WC predicts that Ba1 Br1 F1 N2 Sr3 [P2/m] (remark: doubtful: it includes the strain energy of another functional's geometry) has an energy of mixing from Ba4N2FBr and Sr4N2FBr in the R-3m structure of 11.70 meV/atom.
r2SCAN predicts that Ba3SrN2FBr [Pm] has an energy of mixing from Ba4N2FBr and Sr4N2FBr in the R-3m structure of 8.454 meV/atom.